Simulation summary

Calculations on In4SiO8 (C2/m) with PBEsol yield a B0 of 72 GPa. With r2SCAN+rVV10, we obtain for Cu2MnSiSe4 (I-42m) (+1.6% biaxial strain in the (001) plane) a largest single-site spin moment (m_max) of 4.431 μB, an energy difference ΔE with respect to the unstrained lattice of 2.656 meV per atom and a mean in-plane stress σ∥ (positive = tensile) of 1.240 GPa. With BLYP, we obtain for GaHg2AgSe2S2 (Fmm2) a volume of 28.3 Å³ per atom. Calculations on Zr3ON (R32) with SevenNet-0 (machine-learned potential) yield a C44 of 52.75 GPa, a Voigt-Reuss-Hill Poisson ratio ν_VRH of 0.341, a polycrystalline P-wave velocity of 5.643 km/s, a polycrystalline transverse sound velocity of 2.771 km/s and a Debye temperature ΘD from the average sound velocity of 381.1 K. With PBEsol, we obtain for post-perovskite SnCaO3 a ΔEf of -2.32 eV atom⁻¹. With PBEsol, we obtain for BeBa3N2O (P4/mmm) a theoretical direct band gap of 0.548 eV. With optPBE-vdW, we obtain for GaInSe2Te (Cm) (biaxially strained by -1.5% in the (001) plane) an energy difference ΔE with respect to the unstrained lattice of 4.011 meV per atom and a mean in-plane stress σ∥ (positive = tensile) of -1.422 GPa. With r2SCAN, we obtain for SnLaRbBr6 (P312) (biaxially strained by +1% in the (11-20) plane) a cell parameter a of 7.778 Å, a c of 7.327 Å, a density ρ of 3.596 g/cc, a mean NN distance of 3.016 Å, a minimum distance from Sn to its nearest neighbors of 2.975 Å and a longest center-to-vertex distance in the Sn coordination polyhedron of 3.000 Å.